MACE-MPA-0 (machine-learned potential) gives MgZn3SeSTe2 (Pm) a lowest optical phonon at the zone centre (negative if imaginary) of 43.63 cm⁻¹.

DFT (PBEsol) predicts that BaSrPt2Ge6 (Amm2) (-1.5% uniaxial strain along [001]) has a lowest optical phonon at the zone centre (negative if imaginary) of 82.62 cm⁻¹.